First-principles data

At the transition-state theory on r2SCAN+rVV10 level, tricarbonyl(1,3-cyclohexadiene)ruthenium adsorbed on a full inhibitor layer of ethanol (bound by EtOH → C2H5O* + ½ H2; 5.7 per nm²), less one molecule per cell, on Ru(0001) (clean surface) (1.57 nm² slab cell, gas phase at 10 Pa) (remark: not checked against measurements; it binds more strongly between the inhibitors; with estimated vibrations) shows a log10(equilibrium coverage) of the molecularly adsorbed species at 250 °C, as a fraction of sites and with reactions neglected of -8.4.
According to transition-state theory on optB88-vdW//r2SCAN+rVV10, HCOOH adsorbed on pristine TiN(100) (1.16 nm² slab cell, gas phase at 10 Pa) (remark: not checked against measurements) has a log10(equilibrium coverage) of the molecularly adsorbed species at 250 °C, as a fraction of sites and with reactions neglected of -2.6.
According to transition-state theory on r2SCAN+rVV10, MoCl5 adsorbed on a full inhibitor layer of butylphosphonic acid (bound by BuPO3H2 → PC4H10O3* + ½ H2; 5.4 per nm²) on W(110) (clean surface) (1.48 nm² slab cell, gas phase at 10 Pa) (remark: not checked against measurements; each molecule is taken to wait as the bound ion; the adsorbed precursor is ionized, so this holds only at about one per cell; with estimated vibrations) has a log10(equilibrium coverage) of the molecularly adsorbed species at 400 °C, as a fraction of sites and with reactions neglected of 0.0.
At the transition-state theory on optB88-vdW//r2SCAN+rVV10 level, MoCl5 adsorbed on a full inhibitor layer of octylphosphonic acid (bound by OctPO3H2 + NH2* → PC8H18O3* + NH3; 4.3 per nm²), less one molecule per cell, on amorphous Si₃N₄ with 4.3 NH₂ and 4.3 NH per 100 Å² of surface (1.16 nm² slab cell, gas phase at 10 Pa) (remark: not checked against measurements; one patch of a glass that a learned potential made; the reference layer relaxed to a lower form; the slab has a lower form; with estimated vibrations) shows a log10(equilibrium coverage) of the molecularly adsorbed species at 400 °C, as a fraction of sites and with reactions neglected of -8.2.